{"formula": "am-InGaZnO4 with a surface OH concentration of 6.9 per nm²", "case": "surface Zn atom (bonded to 3 O, and to N of the adsorbate; 1.0 Å below the adsorbate-free surface's top heavy atom) beside intact adsorbed (3-dimethylaminopropyl)dimethylindium, coverage 0.86 per nm²", "xc": "r²SCAN+rVV10", "remark": "one small patch, and a learned potential made the glass; the surface is metastable, as it has a lower form; partly dissociated, with a bond stretched by over 18%; a bond of the surface opens", "smallest bond length d(Zn–O) [Å]": 1.93, "distance from Zn to its farthest bonded O neighbor [Å]": 1.97, "Zn–N bond length to the adsorbate [Å]": 2.14}
{"formula": "hydroxylated wurtzite ZnO(0001), with 5.6 bridging OH per nm²", "case": "surface Zn atom (bonded to 4 O; 1.2 Å below the adsorbate-free surface's top heavy atom; one of 3 alike) beside the adsorbed product of the step O-H* + InMe2(dmp) → O-InMe(dmp)* + CH4 (dmp = 3-dimethylaminopropyl), coverage 0.92 per nm²", "xc": "r²SCAN+rVV10", "remark": "the slab has an unscreened polarization field; the product may have lower forms", "smallest bond length d(Zn–O) [Å]": 1.95, "distance from Zn to its farthest bonded O neighbor [Å]": 2.07}